Q: What does r2SCAN give for a substitutionally disordered alloy of YN1−xSx (x = 0.5) (Fm-3m)?
A: The average first-neighbour Y–N interatomic distance is 2.52 Å and the average first-neighbour Y–S interatomic distance is 2.73 Å.

Task: estimate the r2SCAN result for a substitutionally disordered alloy of HfxMg1−xRh (x = 0.233) (Pm-3m).
Answer: average first-neighbour Hf–Rh interatomic distance 2.70 Å and average first-neighbour Mg–Rh interatomic distance 2.71 Å

Task: estimate the r2SCAN result for a substitutionally disordered alloy of AlxMn1−xAs (x = 0.867) (F-43m).
Answer: average first-neighbour Al–As interatomic distance 2.46 Å and average first-neighbour Mn–As interatomic distance 2.48 Å

Q: What does r2SCAN give for a random alloy of ScNb0.5Ta0.5O4 (P2/c)?
A: The average first-neighbour Nb–O interatomic distance is 2.01 Å and the average first-neighbour Ta–O interatomic distance is 2.00 Å.

Task: estimate the r²SCAN+U result for a substitutionally disordered alloy of Ni2Si0.375Ge0.625O4 (Fd-3m).
Answer: average first-neighbour Si–O interatomic distance 1.66 Å and average first-neighbour Ge–O interatomic distance 1.78 Å

Task: estimate the r2SCAN result for a substitutionally disordered alloy of Cu2CdSnSe0.417S3.583 (I-42m).
Answer: average first-neighbour Cu–Se interatomic distance 2.45 Å, average first-neighbour Cu–S interatomic distance 2.31 Å, average first-neighbour Cd–Se interatomic distance 2.63 Å, average first-neighbour Cd–S interatomic distance 2.55 Å, average first-neighbour Sn–Se interatomic distance 2.54 Å and average first-neighbour Sn–S interatomic distance 2.44 Å

Q: What does r2SCAN give for a substitutionally disordered alloy of BN1−xPx (x = 0.077) (F-43m)?
A: The average first-neighbour B–N interatomic distance is 1.58 Å and the average first-neighbour B–P interatomic distance is 1.80 Å.

Task: estimate the r²SCAN+U result for a substitutionally disordered alloy of CaVxTi1−xO3 (x = 0.875) (Pnma).
Answer: average first-neighbour V–O interatomic distance 1.93 Å and average first-neighbour Ti–O interatomic distance 1.95 Å

Q: What does r²SCAN+rVV10 give for a substitutionally disordered alloy of WxCr1−xTe2 (x = 0.938) (P6_3/mmc)?
A: The average first-neighbour W–Te interatomic distance is 2.72 Å and the average first-neighbour Cr–Te interatomic distance is 2.68 Å.

Q: What does r²SCAN+rVV10 give for a substitutionally disordered alloy of SnxW1−xS2 (x = 0.762) (P-3m1)?
A: The average first-neighbour Sn–S interatomic distance is 2.58 Å and the average first-neighbour W–S interatomic distance is 2.45 Å.

Task: estimate the r2SCAN result for a random alloy of AgAlS1.792Se0.208 (I-42d).
Answer: average first-neighbour Ag–S interatomic distance 2.57 Å, average first-neighbour Ag–Se interatomic distance 2.67 Å, average first-neighbour Al–S interatomic distance 2.26 Å and average first-neighbour Al–Se interatomic distance 2.38 Å

Q: What does r²SCAN+rVV10 give for a substitutionally disordered alloy of Ti(Te1−xSex)2 (x = 0.762) (P-3m1)?
A: The average first-neighbour Ti–Te interatomic distance is 2.76 Å and the average first-neighbour Ti–Se interatomic distance is 2.55 Å.